Simulation summary

Q: What does r²SCAN give for C4H12I4N2 [P-1, No. 2]?
A: The lowest optical phonon frequency at Γ (imaginary shown as negative) is 35.17 1/cm, the mean clamped-ion dielectric constant is 4.012 and the directionally averaged long-wavelength refractive index is 2.003.

Task: estimate the r²SCAN result for Sr2FeCuO4 [C2/m, No. 12] (at 1.5 GPa).
Answer: magnetic moment 0.0 Bohr magnetons per atom

Q: What does MACE-MPA-0 (machine-learned potential) give for In3ScO6 [R-3, No. 148]?
A: The formation energy per atom is -2.2 eV atom⁻¹.

Task: estimate the r²SCAN result for Hf3NbSe8 [P-6m2] (on the lattice of Mo3NbSe8).
Answer: computed energy band gap 0.0 eV

Task: estimate the PBEsol+DMFT result for half-Heusler ErNiBi.
Answer: largest long-lived d-shell local moment in the paramagnetic state 0.000 μB and largest instantaneous d-shell magnetic moment 0.941 μB

Q: What does PET-OMAD-S (machine-learned potential) give for Y3Pd2Hg4 [C2/m, No. 12]?
A: The formation energy per atom is -0.7 eV atom⁻¹.

Task: estimate the r²SCAN result for CoPt5Cu4 [P4/mmm, No. 123].
Answer: bulk elastic modulus 214 GPa

Q: What does HSE give for Eu2MgZnAl6 [C222, No. 21] (+1.5% biaxial strain in the (100) plane)?
A: The cell volume per atom is 22 A^3/atom.